Task: estimate the DFT-r2SCAN result for a neutral Pt vacancy (site 4 of 5) in TiPt12Sn3 in P4/mmm (32-atom cell, from the pure elements).
Answer: E_f 1.25 eV

Q: What does r2SCAN+SOC give for neutral Vac_Ge (site 7 of 11) in ordered Ge2.75Si0.25C in Pm, #6 (vs. pure elements, 48 atoms/cell) (remark: doubtful: it includes the strain energy of another functional's geometry)?
A: The E_f is 0.36 eV.

Task: estimate the optB88-vdW result for neutral Ga_Al in AlGaMgSe3Te in P1, #1 (vs. pure elements, 35 atoms/cell) (remark: doubtful: it includes the strain energy of another functional's geometry).
Answer: E_f 0.82 eV

Task: estimate the PET-OMat-S (machine-learned potential) result for neutral Vac_P (site 2 of 2) in ordered GaP0.375As0.625 in P2, #3 (vs. pure elements, 32 atoms/cell).
Answer: E_f 3.05 eV